Within DFT-r2SCAN, substitutional Sn on the Ru site in rhombohedral BiRuF6 (R-3, rhombohedral) (substituted fraction x = 1/4) is found to have a substitution energy of -2.3 eV.

Substitutional S on the N site (6-fold site) in orthorhombic ordered Mg2.5Zn0.5N2 (Pmmn, orthorhombic) (substituted fraction x = 1/16) was studied in DFT-HSE06 (remark: doubtful: it includes the strain energy of another functional's geometry), where its substitution energy equals 0.4 eV.

Substitutional Mg on the Ag site (5-fold site) in triclinic Ag2Cr2O7 (P-1, triclinic) (substituted fraction x = 1/8) was studied in DFT-PBEsol, where its substitution energy equals -4.4 eV.

Within DFT (LDA), substitutional P on the Se site (next to 3 Zr) in trigonal ZrPtSe2Te2 (P3m1, trigonal) (substituted fraction x = 1/8) (remark: doubtful: it includes the strain energy of another functional's geometry) is found to have a substitution energy of 1.0 eV.

Within DFT-PBEsol, substitutional Ir on the Zr site in tetragonal ZrS (P4/nmm, tetragonal) (substituted fraction x = 1/16) is found to have a substitution energy of 2.4 eV.

Substitutional As on the Fe site in L12 FePd3 (substituted fraction x = 1/8) was studied in DFT-HSE06 (remark: doubtful), where its substitution energy equals 0.1 eV.

Ag substituting for Cu in CaCu2Si (P63/mmc) (1 in 16) was studied in DFT-r2SCAN, where its substitution energy equals 0.6 eV.

K substituting for Nb in Ca2Nb2O7 (Fd-3m) (1 in 8) was studied in SevenNet-l3i5 (machine-learned potential), where its substitution energy equals 10.9 eV.

W substituting for As in Sb2AsS2 (C2/m) (1 in 6) was studied in rVV10, where its substitution energy equals 3.5 eV.

Ga substituting for Zn (site 1 of 3) in Hf6CuZn5 (C2/m) (1 in 10) was studied in DFT-r2SCAN, where its substitution energy equals -0.6 eV.

Substitutional Pd on the Ag site in tetragonal Au2AgSn (P4/mmm, tetragonal) (substituted fraction x = 1/8) was studied in DFT-HSE06, where its substitution energy equals -0.7 eV.

Within DFT-PBEsol, substitutional Cd on the Ga site in cubic ZrNi4Ga (F-43m, cubic) (substituted fraction x = 1/4) is found to have a substitution energy of 0.4 eV.

Substitutional Nb on the Pb site in α-PbO (P4/nmm, tetragonal) (substituted fraction x = 1/16) was studied in rev-vdW-DF2 (remark: doubtful), where its substitution energy equals -0.7 eV.

Pb substituting for Ga (9-fold site) in SrPt6Ga4 (P-6m2) (1 in 12) was studied in PET-OMat-S (machine-learned potential), where its substitution energy equals 2.3 eV.

Within DFT-PBEsol, substitutional Bi on the Ge site in chalcopyrite ZnGeP2 (I-42d, tetragonal) (substituted fraction x = 1/16) (remark: doubtful) is found to have a substitution energy of 1.9 eV.

Substitutional Hf on the Nb site in tetragonal NbMnRh6 (P4/mmm, tetragonal) (substituted fraction x = 1/4) was studied in DFT-r2SCAN, where its substitution energy equals -0.6 eV.

Within PET-MAD-S 1.6 (machine-learned potential), As substituting for Ge in Cr3Ge (Pm-3n) (1 in 8) is found to have a substitution energy of 0.0 eV.

Within rVV10, substitutional As on the Te site (site 1 of 2) in rhombohedral ordered InTe0.5Se0.25S0.25 (R3m, rhombohedral) (substituted fraction x = 1/8) is found to have a substitution energy of 0.9 eV.

Within DFT-PBEsol, Sb substituting for Te (next to 3 Cd and 1 Zn) in Cd5ZnTe6 (I222) (1 in 12) is found to have a substitution energy of 1.3 eV.

Within r2SCAN+rVV10, substitutional P on the Se site in tetragonal ordered Mg0.5Cd0.5Se (P-4m2, tetragonal) (substituted fraction x = 1/16) (remark: doubtful: it includes the strain energy of another functional's geometry) is found to have a substitution energy of 2.8 eV.

Cr substituting for Al in fluorite-type PtAl2 (Fm-3m) (1 in 16) was studied in MACE-MPA-0 (machine-learned potential), where its substitution energy equals 2.2 eV.

Substitutional Pt on the Pd site (next to 4 Ag, 2 Nb and 6 Pd) in tetragonal NbPd5Ag2 (I4/mmm, tetragonal) (substituted fraction x = 1/20) was studied in r2SCAN+D3(BJ)-ATM, where its substitution energy equals -0.2 eV.

Substitutional Ni on the Pd site in cubic Ba4Pd3 (I-43d, cubic) (substituted fraction x = 1/12) was studied in PET-OMat-S (machine-learned potential), where its substitution energy equals 1.5 eV.

Substitutional Se on the P site (site 2 of 2) in trigonal Al2NP (P3m1, trigonal) (substituted fraction x = 1/8) was studied in MACE-MPA-0 (machine-learned potential), where its substitution energy equals -0.3 eV.